First-principles data

Q: What does r2SCAN+U give for KMnSiO2F4 [P-1]?
A: The modulus of elasticity in shear is 11 GPa and the tensile modulus is 30 GPa.

Q: What does r²SCAN give for EuIn2Ga8HfF36 [C2]?
A: The D_calc is 4.79 g/cm^3, the energy above the lowest-energy combination of other phases is 52 meV per atom, the E_coh is 4.46 eV/atom and the electronic DOS g(EF) is 0.15 per eV per atom.

Q: What does r²SCAN give for Ru2FeSn [Fm-3m]?
A: The modulus of elasticity in shear is 101 GPa and the tensile modulus is 263 GPa.

Q: What does r2SCAN+rVV10 give for Sr5GeTe3(001) [Cmcm]?
A: The surface energy per unit area is 0.7 J m⁻².

Task: estimate the a calculation of effective masses (r2SCAN on HSE06's structure, without spin-orbit coupling) result for BN [P6_3/mmc].
Answer: energy separation between the highest and second-highest valence bands at the VBM k-point 0.04 eV

Q: What does r²SCAN give for Li5Ba6Cu5MgGe4Si2S24 [P1]?
A: The compression modulus is 48 GPa.

Task: estimate the r2SCAN+rVV10 result for Al7RuSi16O42(O2)3 [P1] (remark: the magnetic order is undecided).
Answer: magnetization M 0.0 Bohr magnetons per atom

Task: estimate the r2SCAN+U result for MgCo2O4 [P4_122].
Answer: ΔHf -1.7 eV/atom

Task: estimate the r²SCAN result for LiCa4YMg2S8 [C2/m].
Answer: ΔHf -2.2 eV/atom

Task: estimate the r2SCAN+rVV10 result for Sr6O5Cl2 [R-3m].
Answer: D_calc 4.42 g/cm^3, energy above the lowest-energy combination of other phases 113 meV per atom and E_coh 5.11 eV/atom

Task: estimate the rev-vdW-DF2 result for Cu2Te3 [C2/m].
Answer: calculated E_gap 0.0 eV

Q: What does r2SCAN+rVV10 give for BiAs [R32] (no spin)?
A: The volume is 30 A^3/atom.

Task: estimate the r2SCAN with the RPA's correction result for a neutral vacancy on the Re sublattice (VRe) in Re3B4 [P6_3/mmc].
Answer: vacancy formation energy for the most electropositive element with RPA correction 5.26 eV

Q: What does r2SCAN+rVV10 give for the (331) surface of IrInSn [F-43m]?
A: The surface energy per unit area is 1.2 J m⁻².

Q: What does r²SCAN give for the (101) surface of Ba3GeO5 [I4/mcm] (remark: may be polar)?
A: The surface energy per unit area is 1.0 J m⁻².

Task: estimate the r²SCAN result for La4Ti26N39 [C2/m].
Answer: modulus of elasticity in shear 82 GPa and tensile modulus 213 GPa